Calculated properties

Q: What does r²SCAN+rVV10 give for a (0001)-oriented hexagonal niobium disilicide surface (6.6 Å thick)?
A: The work function Φ is 4.15 eV.
In the lab, NbSi2 (P6222) shows a work function of 4.18 eV (298 K).

Q: What does PBEsol give for a (110) film of Sc2FePt (about 11 Å thick)?
A: The work function Φ is 4.00 eV.

Task: estimate the r²SCAN result for the (110) surface of Ti2MoCu (P4/mmm) (8.9 Å film).
Answer: work function Φ 4.46 eV

Task: estimate the HISS result for a (1 0 0)-oriented orthorhombic Nb-Rh compound NbRh5 surface (Cmmm) (5.7 Å thick).
Answer: work function Φ 4.72 eV

Task: estimate the r²SCAN result for a (11-20)-oriented hexagonal ordered Hf0.5Zr0.5N surface (P-6m2) (9.4 Å thick).
Answer: work function Φ 3.89 eV

Task: estimate the r²SCAN+rVV10 result for the (11-20) face of hexagonal YHfCoAs2 (yttrium hafnium cobalt arsenide) (P6_3mc) (8.0 Å thick).
Answer: work function Φ 3.80 eV

Task: estimate the PBEsol result for a (0001)-oriented hexagonal Ba-Au-Bi compound BaAu3Bi3 surface (P6_3/m) (12.0 Å thick).
Answer: work function Φ 3.75 eV

Task: estimate the HISS result for a (1 0 0)-oriented tetragonal Mn-Fe-Sn compound MnFeSn4 surface (I422) (6.5 Å thick) (remark: doubtful).
Answer: work function Φ 4.36 eV

Task: estimate the BEEF-vdW result for a (11-20)-oriented trigonal ZrHfCSb surface (P-3m1) (8.5 Å thick).
Answer: work function Φ 4.15 eV

Task: estimate the r²SCAN+SOC result for a (1 0 0)-oriented orthorhombic Au-Ag-In compound AuAg4In surface (Cmmm) (8.2 Å thick).
Answer: work function Φ 4.38 eV

Task: estimate the optB86b-vdW result for the (101) surface of W3RuIr2 (P4/mmm) (10.7 Å film).
Answer: work function Φ 4.78 eV

Q: What does HSE03 give for the (1 1 0) face of cubic Ra2SrPtO6 (radium strontium platinum oxide) (Fm-3m) (9.1 Å thick)?
A: The work function Φ is 4.94 eV.

Task: estimate the HSE06 result for a (1 0 0)-oriented orthorhombic Fe-Pd-Cu compound FePd3Cu surface (Cmcm) (7.8 Å thick).
Answer: work function Φ 4.69 eV

Task: estimate the LDA result for a (1 0 0)-oriented tetragonal NiYSiN surface (P4/nmm) (9.0 Å thick).
Answer: work function Φ 3.82 eV

Task: estimate the LDA result for a (1 1 0)-oriented tetragonal Sc-Rh-Pd compound Sc4RhPd3 surface (P4/mmm) (4.5 Å thick).
Answer: work function Φ 3.25 eV

Task: estimate the r²SCAN result for a (1 1 0)-oriented cubic Y-Sc-Ag-Cu compound YScAgCu surface (F-43m) (9.7 Å thick).
Answer: work function Φ 3.37 eV

Q: What does r²SCAN give for the (010) surface of SrCa5Zn6 (Cmmm) (7.8 Å film)?
A: The work function Φ is 3.15 eV.

Task: estimate the HSE06 result for the (11-20) surface of YNiAl4Ge2 (R-3m) (8.1 Å film).
Answer: work function Φ 4.21 eV

Q: What does r²SCAN+SOC give for neutral antisite titanium on the tellurium sublattice (Ti_{Te}) (next to 3 Hf) in a sheet of TiHf2Se2Te4 (cell size N_atoms = 27) (remark: doubtful)?
A: The work function Φ is 4.35 eV.

Task: estimate the PBEsol result for the (10-10) face of hexagonal V2ZnN (vanadium zinc nitride) (P6_3/mmc) (7.4 Å thick).
Answer: work function Φ 4.18 eV

Q: What does r²SCAN give for a (100) film of SrSiAs2O8 (about 12 Å thick (on the ordered crystal's own axes), with S for the outermost O)?
A: The work function Φ is 6.97 eV.

Q: What does optB88-vdW give for a (0 1 0)-oriented monoclinic Ti-Ta-Mo compound Ti2TaMo6 surface (C2/m) (19.8 Å thick)?
A: The work function Φ is 4.40 eV.

Q: What does OFR2 give for a (1 0 0)-oriented tetragonal Hf-Zn-Ga compound Hf2Zn2Ga surface (P4/mbm) (12.8 Å thick)?
A: The work function Φ is 3.70 eV.

Q: What does HISS give for a (1 1 0)-oriented tetragonal Ta-Mo compound TaMo2 surface (P4/mmm) (4.5 Å thick)?
A: The work function Φ is 4.60 eV.